| crystal | symmetry | system | method | defect formation energy [eV] |
|---|---|---|---|---|
| Hf2GeSiO8 | I-4 | neutral O vacancy (next to 1 Ge), 24-atom cell, from the pure elements | MACE-MPA-0 (machine-learned potential) | 4.18 |
| ordered TiSi₀.₅Ge₀.₅ | No. 12 | V(Ge) (q = 0), biaxially strained by +2.4% in the (001) plane (ordered-cell indices), supercell of 36 atoms, chemical potentials of the pure elements | DFT (r2SCAN) | 0.99 |